DFT results

Compound  Space group  Case  Functional  Remark  Surface energy [J/m²]
orthorhombic TlIn₄I₅(100) surface  Immm  4.8 Å film  MACE-MPA-0 (machine-learned potential)  -  0.06
Sc3Te4  C2/m  (110) surface, 3.9 Å film  DFT (LDA)  doubtful: it includes the strain energy of another functional's geometry  0.67
YZnSbO  P4/nmm  (100) surface, 4.0 Å film  DFT-PBEsol  -  0.70
trigonal Pd₂AuTe₆(101̄0) surface  P3̄1m  12.3 Å film  PET-OMAD-S (machine-learned potential)  -  0.74
Sc2Au4ZnGa  R-3m  (11-20) surface, 4.6 Å film  DFT-r2SCAN  -  1.05
orthorhombic ZrRh₈Sb₂(001) surface  Immm  6.1 Å film  DFT-PBEsol  -  1.96
tetragonal Sc₂IrPt(110) surface  P4/mmm  4.5 Å film  r²SCAN+SOC  doubtful: it includes the strain energy of another functional's geometry  1.55
trigonal MgZn₃S₃Se(112̄0) surface  P3m1  5.8 Å film  MS1  doubtful: it includes the strain energy of another functional's geometry  0.47
monoclinic LiMnF₄(010) surface  P2₁/c  4.6 Å film  DFT-HSE06  -  0.31
WCr3Al2C2  P3m1  (11-20) surface, 4.3 Å film  DFT-PBEsol  -  2.88
orthorhombic IrRh(110) surface  Pmmn  8.8 Å film  PET-MAD-S 1.6 (machine-learned potential)  -  2.41
trigonal CaSn₂Te₃(112̄0) surface  P3̄m1  11.1 Å film  DFT-PBEsol  -  0.49
tetragonal TbNi₂B₂C(100) surface  I4/mmm  5.2 Å film  DFT-PBEsol  -  2.46
trigonal MnFeCoNi(112̄0) surface  P3m1  7.3 Å film  DFT-PBEsol  doubtful: the cells may differ in a second way, such as a distortion that only some of them made, so their differences needn't come from the stated change  3.05
trigonal Sc₂CuGa₃(112̄0) surface  P3m1  10.5 Å film  DFT-r2SCAN  -  1.60
tetragonal Sc₅Sb₄Te(001) surface  I4/m  8.7 Å film  DFT-r2SCAN  -  0.56
rhombohedral Hg₂Zn₃Se₂Te₃(112̄0) surface  R3m  4.3 Å film  DFT (LDA)  doubtful: it includes the strain energy of another functional's geometry  0.30
orthorhombic Ti₃Rh(001) surface  Cmcm  4.4 Å film  PET-OMAD-S (machine-learned potential)  -  1.93
Zr2NbIn  P4/mmm  (110) surface, 5.0 Å film  PET-OMAD-S (machine-learned potential)  -  1.58
tetragonal BaCaPt(101) surface  P4/nmm  12.2 Å film  DFT-r2SCAN  -  0.64
ZrIrAs  P-62m  (10-10) surface, 5.7 Å film  DFT-HSE06  doubtful: it includes the strain energy of another functional's geometry  1.92
tetragonal SrAg₃Ga(100) surface  I4mm  4.7 Å film  r²SCAN+SOC  -  0.77
tetragonal Ta₄FeZn(101) surface  P4/mcc  7.8 Å film  DFT (LDA)  doubtful: it includes the strain energy of another functional's geometry  3.12
trigonal TaNbN(101̄0) surface  P3̄m1  10.7 Å film  DFT-HSE06  doubtful: it includes the strain energy of another functional's geometry  3.24
rhombohedral Ag₂Cu₄Al(112̄0) surface  R3m  4.1 Å film  r²SCAN+D3(BJ)-ATM  doubtful: it includes the strain energy of another functional's geometry  1.54
orthorhombic Rb₂PdF₃Br(110) surface  Amm2  7.2 Å film  SevenNet-0 (machine-learned potential)  doubtful: the cells may differ in a second way, such as a distortion that only some of them made, so their differences needn't come from the stated change  0.20
PtAl4Si  R-3m  (10-10) surface, 6.1 Å film  optB88-vdW  doubtful: it includes the strain energy of another functional's geometry  1.22
orthorhombic AuAg₄Al(010) surface  Cmmm  6.3 Å film  EAM (force field)  doubtful  0.87
tetragonal SrY₄In₅(110) surface  P4/mmm  10.6 Å film  DFT-r2SCAN  -  0.82
orthorhombic GaVO₄(110) surface  Cmcm  4.6 Å film  DFT-r2SCAN  -  0.77
tetragonal Fr₄HfTe₄(110) surface  I4̄2m  21.9 Å film  DFT-PBEsol  -  0.18
monoclinic Ti₅V₃C₂N₂(010) surface  Cm  6.8 Å film  DFT (LDA)  doubtful: it includes the strain energy of another functional's geometry  2.98